Simulation summary

When Ni13FeO14 (P-1) is calculated with r2SCAN+U, the calculated band gap is 2.2 eV.

When Ac6Si2O3N6 (P-1) is calculated with HSE06, the calculated band gap is 1.1 eV.